{"compound": "In2Se", "space_group": "P-3m1", "method": "MACE-MPA-0 (machine-learned potential)", "atomic volume [A^3/atom]": 28.6}
{"compound": "Sr₂CdO₃", "space_group": "P-3m1", "method": "r2SCAN", "atomic volume [A^3/atom]": 15.6}
{"compound": "SrNiSi₂", "space_group": "R3m", "method": "r2SCAN+rVV10", "atomic volume [A^3/atom]": 19.1}
{"compound": "Zn4SiGeO8", "space_group": "F-43m", "method": "r2SCAN", "atomic volume [A^3/atom]": 10.0}